Q: What does DFT-r2SCAN give for Sb at the Σ5 (310)[001] symmetric tilt grain boundary in bcc Mo (substituting for Mo 1.2 Å from the boundary plane, one solute atom per 0.78 nm²) (remark: this method missed its lab check)?
A: The solute segregation energy, referenced to a substitutional site in bulk Mo (negative values favour segregation) is -0.65 eV.